With r²SCAN ΔSCF on r²SCAN+rVV10 geometries, we obtain for a surface Cu atom (bonded to 8 Cu, and to Cl of the adsorbate; 0.1 Å above the adsorbate-free surface's top heavy atom) beside intact adsorbed SiMe3Cl on pristine copper (100) substrate (surface coverage 0.99 nm⁻²) (remark: its lab check passed, but had no case like this) a core-level Cu 2p3/2 binding energy (from the Fermi level, calibrated to one measured line) of 932.49 eV, a core-level Cu 2p3/2 binding-energy shift (relative to the substrate's own line) of -0.31 eV, an initial-state part of the Cu 2p3/2 shift (relative to the substrate's own line) of -0.59 eV and a final-state (screening) part of the Cu 2p3/2 shift (relative to the substrate's own line) of 0.28 eV.